We ran PBE on monoclinic Hf6C5 (C2/m) and found that its near-Fermi-level density of states (DOS, window half-width ≈ 0.4 eV) is 0.230 states/eV per atom, its modulus of rigidity (Hill average) is 158.4 GPa, its Young's modulus (Voigt–Reuss–Hill average) is 377.1 GPa, its Poisson's ratio (Hill) is 0.191, its longitudinal sound velocity v_l (polycrystalline) is 5.769 km/s and its transverse sound velocity v_t of the polycrystalline aggregate is 3.567 km/s.
We ran SCC-DFTB (tight binding) on a neutral Ag interstitial in dhcp metallic silver (36-atom cell) and found that its near-Fermi-level density of states (DOS, window half-width ≈ 0.4 eV) is 0.314 states/eV per atom.
We ran PBEsol on rhombohedral Hf2Ti3C2N3 (R3m) and found that its near-Fermi-level density of states (DOS, window half-width ≈ 0.4 eV) is 0.304 states/eV per atom.
When monoclinic titanium disilicide (C2/c) is calculated with PBE, the near-Fermi-level density of states (DOS, window half-width ≈ 0.4 eV) is 0.280 states/eV per atom.
When hafnium indium carbide MAX phase is calculated with PBE, the near-Fermi-level density of states (DOS, window half-width ≈ 0.4 eV) is 0.279 states/eV per atom.
We ran r2SCAN+rVV10 on Zn substituting for Al (site 3 of 4) in TiMoAl4 (Amm2) (1 in 24) and found that its near-Fermi-level density of states (DOS, window half-width ≈ 0.4 eV) is 0.548 states/eV per atom.
When rock-salt tantalum(IV) carbide is calculated with LDA (remark: doubtful), the near-Fermi-level density of states (DOS, window half-width ≈ 0.4 eV) is 0.298 states/eV per atom.
We ran PBEsol on Se-site Cl (next to 1 Hf and 2 Ta) in a sheet of TaHfSe4 (4.17% Cl) and found that its near-Fermi-level density of states (DOS, window half-width ≈ 0.4 eV) is 0.297 states/eV per atom.